(0001)-oriented α-Al2O3 with its surface hydroxylated to 15.3 bridging OH per nm², C atom (in a molecule with no bond to the surface; bonded to 3 H and C) of intact adsorbed EtOH, adsorbate coverage of 0.73 per nm² / HSE06 ΔSCF on r2SCAN+rVV10 geometries / C 1s core-electron binding energy (CEBE) from the adsorbate-free substrate's vacuum level on a scale anchored to one measured line: 289.77 eV
gas-phase reaction e + CuI → Cu⁺ + I + 2e / r2SCAN-D4//ωB97X-D3(BJ) (remark: not checked against measurements; includes a large, rough spin-orbit shift) / thermodynamic energy threshold E_thr at 0 K: 11.12 eV
adsorbed BH2 on Mo(110) / rev-vdW-DF2 / smallest bond length between B of the adsorbate and Mo of the surface: 2.15 Å / smallest bond length between H of the adsorbate and Mo of the surface: 2.09 Å / length of the B–H bond in the adsorbed state: 1.25 Å
rutile TiO2 (P42/mnm), Ag on Ti's site, net spin 1 μB at charge 0 and 0 μB at charge -1, in a metastable form at charge 0 / HISS (remark: the spin is unsure; depends on the cell's size; the host also self-traps holes; such barriers missed their lab check, and real ones can be far lower) / height of the crossing point above the initial-state minimum in the configuration coordinate diagram, hole capture at q = -1: 0.01 eV / Eb (Marcus), hole capture, q = -1: 0.01 eV
Mo-substituted orthorhombic Pca2_1 ZrO2 (Mo on 6.25% of cation sites) compensated by vacancies on 3.12% of cation sites, unstressed, one Zr29Mo2O64 SQS, uniform polarization inversion, SA-type oxygen displacement across the cation planes, Pbcm structure on the path / r2SCAN (remark: not checked against measurements) / polarization switching barrier: 139.4 meV per formula unit / ΔE between final and initial polarization states, E_final − E_initial, with dopants kept on their original sites: 4.8 meV per formula unit / switched charge density along c divided by two (Ps): 70.3 μC cm⁻²
unpassivated, adsorbate-free Si(001) surface, 2×1, reaction Si3H8(g) → SiH(SiH3)2* + H* (dissociative adsorption; SiH(SiH3)2 goes to the Ge atom and H to the Si atom) at the two atoms of one dimer (bare Si and bare Ge), in-plane supercell area 2.36 nm² / rev-vdW-DF2//r2SCAN+rVV10 (remark: r2SCAN+rVV10 missed its lab check on barriers) / activation barrier relative to the adsorbed state: 0.39 eV / energy of the transition state above the separated reactants: -0.44 eV / Ea,rev: 1.78 eV / overall activation energy, largest rise from any state to a later one: 0.39 eV
aqueous Si-Ge oxidation by CH3CO3H (SiGe cluster model: SiH2(OH)-Ge(SiH3)3), reactants plus 3 explicit H2O, etchant conc. 1 M, multistep oxidative route / r2SCAN-D4/SMD//B3LYP-D4 (remark: this method missed its lab check; ωB97M-V's barriers for Ge and SiGe are far above those from measured etch rates) / ΔG‡(25 °C, largest rise from reactants or any earlier minimum): 57.1 kJ mol⁻¹ / per-bond log10 TST rate (rate in s⁻¹) for 1 M etchant at T = 25 °C: 2.8
free pair of neutral nickel and thallium atoms, for the lowest-energy unrestricted determinant found / scalar-relativistic r2SCAN / N↑ − N↓ at 1.4 Å separation: 1 / N↑ − N↓ at 1.5 Å separation: 1 / N↑ − N↓ at 1.6 Å separation: 1 / N↑ − N↓ at 1.8 Å separation: 1 / N↑ − N↓ at 2 Å separation: 1 / N↑ − N↓ at 2.2 Å separation: 1